DFT results

Compound, Space group, Case, Theory, Remark, Cell volume per atom [A^3/atom]
Au6BiSn, "Pmm2, No. 25", -, PET-MAD-S 1.6 (machine-learned potential), doubtful: it relaxed to a cell whose proportions differ from the given one's by over 8%, 21
S5Se2TeZr4, "P3m1, No. 156", pressure: 2 GPa, r2SCAN+D3(BJ), -, 23
RuCo2Pt5Ni2, P2/m, -, DFT-PBEsol, -, 13
Nb2PtS6, "C2/m, No. 12", pressure: 3 GPa, r2SCAN+D3(BJ), -, 18
NbAu, P4/mmm, +1% biaxial strain in the (001) plane, DFT-r2SCAN, -, 18
FeMo3, "Pm-3n, No. 223", -, DFT-r2SCAN, -, 15
Pb2STe, "R3m, No. 160", R3m atomic arrangement with 38% mixed pairs, PET-OMAD-S (machine-learned potential), -, 29
CdSiH6, R-3, -, DFT-r2SCAN, -, 9
As3Ce2Ir4Mn, "P-4m2, No. 115", -, MACE-MPA-0 (machine-learned potential), not the ground state, 18
Ag4Au5Zn, "P2/m, No. 10", -, DFT-HSE06, -, 17
Ga3Al2N4P, R3m, at 9 GPa, MACE-MPA-0 (machine-learned potential), -, 12
Ni9TiYZr, "R3m, No. 160", (0001)-plane biaxial strain: +2%, r2SCAN+SOC, -, 13
K2TeCl4I2, I4/mmm, -, LAK, -, 34
delafossite CoO2Pd, -, -1% [0001] uniaxial strain, DFT-HSE06, -, 10
AlMgNi2, "P6_3/mmc, No. 194", -, DFT-PBEsol, -, 14
cadmium germanium arsenide, "Ama2, No. 40", -, WC, -, 25